Simulation summary

GGA-PBE predicts that Cd2Zn3S3Se2 (R3m, no. 160) has an a-axis lattice constant of 4.050 Å, a c lattice constant of 50.32 Å, a ρ_calc of 4.704 g/cm3 and an avg. NN distance rNN of 2.436 Å.